Sc$_2$YAlO$_6$ [#148]; DFT-PBEsol; static relative permittivity 16
In2Ga4AlP7 [Imm2], +2% uniaxial strain along [100], other dimensions held; DFT-r2SCAN; static relative permittivity 12
Mg$_4$Al$_3$GaAs$_4$O$_4$ [#1]; DFT-r2SCAN; static relative permittivity 12
RaTe [#225]; DFT-r2SCAN; static relative permittivity 11